Calculated properties

O vacancy near the SiO2/Si(001) interface (model 3), 0.9 Å into the Si from interface 1, total charge +1, reaction: Si-H-Si → Si-Si + H on a nearby anion / r2SCAN (remark: one path at one site in one model; not checked against measurements) / forward barrier: 1.83 eV / reverse barrier: 0.98 eV / reaction energy (final less initial state): 0.85 eV
cubic Sc2O3 (#206), scandium-site cobalt, at the 8a Wyckoff position, CN = 6 (O), d_avg = 2.12 Å, Δμ_i = 0 for all exchanged species, referenced to the pure elements / HSE06 (remark: a hybrid suits this metal reservoir poorly; not checked against measurements) / formation energy with Fermi level at valence band top (charge -1): 8.77 eV / formation energy with Fermi level at valence band top (charge -2): 14.28 eV